Computed values

compound; space group; case; theory; remark; E_form [eV]
Mg2YPd4Zn; R-3m; Vac_{Zn}⁰, 32-atom cell, from the pure elements; r²SCAN; -; 1.97
InAl5Sb6; P3m1; Vac_{Al}⁰ (site 1 of 5), 48-atom cell, from the pure elements; GGA-PBEsol; doubtful; 2.24
ordered Pd2ZnSn0.5Ge0.5; P4/mmm; Vac_{Zn}⁰ (8-fold site), 32-atom cell, from the pure elements; HSE; doubtful: it includes the strain energy of another functional's geometry; 0.81
SrRhAuGa2; P4/nmm; neutral Sr vacancy, 30-atom cell, from the pure elements; GGA-PBEsol; -; 3.72
TaSnPtS6; -; neutral S vacancy (next to 1 Ta) in a sheet, 27-atom cell, from the pure elements; HSE; doubtful: it includes the strain energy of another functional's geometry; 1.50
Al2CO; P-4m2; Vac_{C}⁰, 32-atom cell, from the pure elements; MS1; -; 2.61
Ba9Ge4O; C2/m; Vac_{Ge}⁰, 28-atom cell, from the pure elements; GGA-PBEsol; doubtful: it relaxed to a cell whose proportions differ from the given one's by over 8%; 2.01
TiW2; Fd-3m; Ti_{W}⁰, 24-atom cell, Ti-rich; PET-OMat-S (machine-learned potential); -; 0.15
ordered Ba0.75Ca0.25F2; I4/mmm; Ca_{Ba}⁰ (site 1 of 2), 24-atom cell, from the pure elements; SevenNet-0 (machine-learned potential); -; 0.45
Ga6As5Sb; Pm; Cu_{i}⁰, 48-atom cell, from the pure elements; rev-vdW-DF2; doubtful: it includes the strain energy of another functional's geometry; 1.62
InAl4P2As3; I-4m2; neutral Al-on-As antisite (next to 2 Al and 2 In), 30-atom cell, from the pure elements; r²SCAN; -; 3.39
TaNb3V2C3; P3m1; Va_{C}⁰ (next to 3 Ta and 3 V), 36-atom cell, from the pure elements; GGA-PBEsol; -; 3.03